DFT results

LDA predicts that the (100) surface of In3BiTe4 (space group I4/mmm) (9.4 Å film) has a DOS within ~0.2 eV of EF of 0.622 states/eV per atom.
HSE gives a thin film exposing the (0001) face of MoPt₃Pd₃ (about 9 Å thick (on the ordered crystal's own axes), with Au for the outermost Pd) a DOS within ~0.2 eV of EF of 0.544 states/eV per atom.
WC predicts that a (110)-oriented surface of ordered Hf₀.₅Zr₀.₅Ag (space group P4mm, tetragonal) (4.8 Å film) has a DOS within ~0.2 eV of EF of 1.134 states/eV per atom.
GGA-PBEsol gives the (100) surface of La5GaSe4 (space group I4/m) (4.8 Å film) a DOS within ~0.2 eV of EF of 0.819 states/eV per atom.
LDA gives a (001)-oriented surface of Pt₄Ag (space group C2/m, monoclinic) (12.0 Å film) a DOS within ~0.2 eV of EF of 1.530 states/eV per atom.
GGA-PBEsol predicts that Ni2AuGa (space group Pmma) has a DOS within ~0.2 eV of EF of 0.530 states/eV per atom, a shear modulus (VRH average) of 47.88 GPa, a VRH-averaged elastic modulus E of 132.4 GPa, an isotropic Poisson ratio (VRH) of 0.383, a polycrystalline P-wave velocity of 4.481 km/s and a polycrystalline transverse sound velocity of 1.954 km/s.
HSEsol predicts that a (112̄0)-oriented surface of PtPd₃ (space group P6̄m2, hexagonal) (4.1 Å film) has a DOS within ~0.2 eV of EF of 1.227 states/eV per atom.
r²SCAN predicts that a thin film exposing the (100) face of CrRh₈ (about 8 Å thick ({110} on the underlying cubic axes), with Au for the outermost Rh) (remark: doubtful) has a DOS within ~0.2 eV of EF of 1.058 states/eV per atom, a spin polarization near the Fermi level of 26.53 % and a maximum local spin moment of 2.795 μB.
r²SCAN predicts that the (10-10) surface of MgPd3Cu2 (space group P-3m1) (3.7 Å film) (remark: doubtful) has a DOS within ~0.2 eV of EF of 0.365 states/eV per atom.
GGA-PBEsol predicts that a (100)-oriented surface of TaMoO₄ (space group Cmmm, orthorhombic) (13.9 Å film) has a DOS within ~0.2 eV of EF of 0.474 states/eV per atom.
r²SCAN+D3(BJ) gives an isolated sheet of PdSeS (space group P3m1, trigonal) (5 layers) a DOS within ~0.2 eV of EF of 0.320 states/eV per atom.
r²SCAN gives a (010)-oriented surface of Pd₂Ni (space group Immm, orthorhombic) (9.2 Å film) a DOS within ~0.2 eV of EF of 1.062 states/eV per atom, a spin polarization near the Fermi level of -67.46 % and a maximum local spin moment of 1.161 μB.